{"formula": "indium- and chlorine-doped TiO2 anatase (2 In in place of titanium and 2 Cl in place of oxygen in 8 formula units)", "case": "lowest arrangement found, stress-free, space group Cm, the ideal anatase cell's axes a ≤ b", "xc": "PBEsol on r²SCAN+rVV10 geometries", "remark": "not checked against measurements; the anatase cell is probably only metastable", "mean Born dynamical charge of titanium in the a direction [e]": 5.61, "average Born effective charge of Ti along the b axis [e]": 4.40, "average dynamical effective charge of titanium in the c direction [e]": 5.13, "mean Born dynamical charge of indium in the a direction [e]": 3.80, "average Born effective charge of In along the b axis [e]": 3.74, "average dynamical effective charge of indium in the c direction [e]": 3.57}
{"formula": "diamond cubic elemental silicon", "sg": "Fd-3m", "case": "Al_i, charge +1, no free-carrier scattering, 1e20 defects/cm³", "xc": "HSE06 (partly with r²SCAN force constants) + T-matrix and Boltzmann transport", "remark": "the same calculation in r2SCAN missed its lab check on dopants that give free carriers; from a small supercell, whose images affect the defect strongly", "average defect scattering rate of 1 THz phonons from the force-constant difference alone [ns⁻¹]": 0.015, "average defect scattering rate of 1.5 THz phonons from the force-constant difference alone [ns⁻¹]": 0.082, "average defect scattering rate of 2 THz phonons from the force-constant difference alone [ns⁻¹]": 0.31, "average defect scattering rate of 3 THz phonons from the force-constant difference alone [ns⁻¹]": 4.1, "average defect scattering rate of 4 THz phonons from the force-constant difference alone [ns⁻¹]": 37, "average defect scattering rate of 6 THz phonons from the force-constant difference alone [ns⁻¹]": 47}
{"formula": "gas-phase reaction Al(C2H5)2(dmap) → Al(CH3N(CH3)CHCH(CH3)O)(C2H5) + C2H6", "case": "dmap: 1-dimethylamino-2-propoxide", "xc": "CCSD(T)//PBE0-D3(BJ)", "remark": "the same calculation in ωB97M-V missed its lab check on main-group barriers", "ΔH‡(298 K), single step [kJ mol⁻¹]": 253.4}
{"formula": "second intermediate in the aqueous cleavage of the Si-N bond of Si(NH2)2(OH)-NHSiH3 (a cluster model of silicon nitride) by HF2⁻ with NH4⁺", "case": "3 further explicit waters, etchant at 1 mol/L, its parts already together, associative path; at this point: adduct", "xc": "ωB97M-V/SMD//B3LYP-D4", "WBI of the Si–N bond to the leaving group": 0.80, "IAO partial charge of the central Si [e]": 1.84, "IAO partial charge of the leaving nitrogen atom [e]": -1.18, "bond order (Wiberg) of the new Si–F linkage": 0.49}